Crystal & Symmetry & System & Theory & Remark & N(E) within ~0.4 eV of EF [states/eV per atom] \\
\hline
LaPt2Zn4 & P42/mnm & neutral Zn vacancy, 28-atom cell & HSE & - & 0.343 \\
Zr6Sn2O & #128 & Ti_Zr (13-fold site), 1 in 24 & r²SCAN & - & 0.660 \\
Pd5SnSe & #123 & neutral V_Pd (12-fold site), 28-atom cell & r2SCAN+rVV10 & - & 0.565 \\
Sr8AsP5 & I-4 & - & DFT-LDA & - & 0.871 \\
TiCu3Al2 & P63/mmc & - & r2SCAN+SOC & - & 0.445 \\
CaPtAl2 & #160 & Na_Ca, 1 in 8 & vdW-DF-cx & doubtful & 0.395 \\
TiW2Mo4Al & #166 & Fe_Mo (next to 1 Al, 3 Ti and 4 W), 1 in 16 & MS-B86bl & - & 0.786 \\
TaIrCo & #194 & Nb_Ta, 16.7% Nb & r2SCAN+rVV10 & - & 0.639 \\
VGe2 & #139 & neutral O_i, 27-atom cell & DFT-LDA & - & 0.485 \\
La3NiAl5 & #157 & Sn_Al (9-fold site), 1 in 15 & HSE & - & 0.416 \\
Sr2AuZn4Sn3 & #21 & Ag_Zn (site 2 of 3), 1 in 12 & GGA-PBEsol & - & 0.332 \\
Ta2Nb4Si5 & #15 & neutral V_Nb (16-fold site), 44-atom cell & HSE & - & 0.363 \\